First-principles data

PBEsol predicts that Cu₅Zn₆ [Immm, no. 71] has a bulk modulus of 121 GPa.

PBEsol gives a neutral vacancy on the rhodium sublattice (5-fold site) in La₂Rh₃GaSi₄ [P4̄m2, no. 115] (30-atom cell, from the pure elements) a formation energy of 2.37 eV.

HSE06 gives FeCo₃Pd₂(112̄0) surface [P3̄m1, no. 164] (7.8 Å film) a density of states within about 0.2 eV of the Fermi level of 0.226 states/eV per atom, a spin polarisation near the Fermi level of -17.68 % and a largest spin moment on one atom of 3.380 μB.

HISS gives CrCoNiPt [Pmmm, no. 47] (remark: doubtful) a bulk modulus of 135 GPa.

HSE06 gives a neutral Rh-on-Ca antisite in Ca2Rh3P [R-3m] (24-atom cell) a density of states within about 0.4 eV of the Fermi level of 0.458 states/eV per atom.

In experiments on undoped SiO2 (amorphous, fused silica), the band gap is 9.0 eV (298 K). DD-r²SCANH predicts that vanadium substituting for silicon in β-cristobalite SiO₂ [I4̄2d, no. 122] (1 in 16) has a calculated widest gap near the Fermi level of 7.464 eV, a calculated gap between filled and empty levels of 7.464 eV, a net spin moment of the cell of 1 μB and a largest spin moment on one atom of 0.828 μB.

PBEsol predicts that Sr₂CuGaO₃S(100) surface [P4/nmm, no. 129] (7.7 Å film) has an ionization energy of 3.49 eV.

HSE06+D3(BJ) predicts that a sheet of CuSO₄ [P2₁/m, no. 11] (1 layer) (remark: not the ground state) has an electron affinity of 5.57 eV.

r²SCAN+rVV10 predicts that a neutral vacancy on the nickel sublattice (site 3 of 3) in PtNi₅Al₆ [P4/mmm, no. 123] (48-atom cell, from the pure elements) has a formation energy of 1.30 eV.

r²SCAN predicts that Li substituting for Cu (next to 4 Ag and 8 Al) in AgCu3Al12 [Fmmm] (1 in 6) has a density of states within about 0.4 eV of the Fermi level of 0.278 states/eV per atom.

r²SCAN predicts that Zr₂MoB₆ [P6/mmm, no. 191] has a density of states within about 0.4 eV of the Fermi level of 0.330 states/eV per atom.

PBEsol predicts that Sr₂CaP₄ [Fdd2, no. 43] has a hole mass (harmonic mean over directions) of 1.129 m_e.

N12 gives mercury substituting for indium (6-fold site) in MgSnIn₄S₈ [R3m, no. 160] (1 in 8) (remark: doubtful: it includes the strain energy of another functional's geometry) a substitution energy of 1.02 eV.

PBEsol predicts that a neutral vacancy on the copper sublattice in Au₆Cu₂Ga [C2/m, no. 12] (36-atom cell, from the pure elements) has a formation energy of 0.36 eV.

HSEsol gives Sr₂HgAsSb(110) surface [Cmc2₁, no. 36] (8.8 Å film) a calculated band gap of 1.06 eV.

HSE03 gives neutral antisite scandium on the palladium sublattice (next to 4 Ga, 3 Mg and 1 Sc) in MgScPd₄Ga₂ [R3̄m, no. 166] (32-atom cell) a density of states within about 0.4 eV of the Fermi level of 0.401 states/eV per atom.

r²SCAN gives RbLiCdS₂ [C2/m, no. 12] a calculated widest gap near the Fermi level of 2.395 eV and a calculated gap between filled and empty levels of 2.395 eV.

LDA gives neutral interstitial argon in AgGaSe₂ [P4̄m2, no. 115] (32-atom cell, from the pure elements) (remark: doubtful: it includes the strain energy of another functional's geometry) a formation energy of 1.88 eV.

r²SCAN predicts that Ti₆CoCu₅ [C2/m, no. 12] has a density of states within about 0.4 eV of the Fermi level of 0.879 states/eV per atom, a spin polarisation near the Fermi level of 20.61 % and a largest spin moment on one atom of 1.514 μB.

HSE06 predicts that WTiO₄(100) surface [P2₁2₁2, no. 18] (9.3 Å film) has an ionization energy of 6.05 eV.

MACE-MPA-0 (machine-learned potential) predicts that a neutral P vacancy (site 2 of 5) in InGaAl3P5 [Cm] (30-atom cell, from the pure elements) has a formation energy of 3.62 eV.

HSE06 gives calcium substituting for barium in Ba₃GeO₅ [P4̄3m, no. 215] (1 in 12) a calculated widest gap near the Fermi level of 3.701 eV and a calculated gap between filled and empty levels of 3.701 eV.

r²SCAN gives a neutral vacancy on the titanium sublattice (site 7 of 7) in Ti₇VC₂N₆ [P1, no. 1] (32-atom cell, from the pure elements) a formation energy of 5.14 eV.

PBEsol gives silver substituting for germanium in L12 Ni₃Ge [Pm3̄m, no. 221] (1 in 8) a density of states within about 0.4 eV of the Fermi level of 0.946 states/eV per atom, a spin polarisation near the Fermi level of -5.55 %, a net spin moment of the cell of 1.166 μB and a largest spin moment on one atom of 0.053 μB.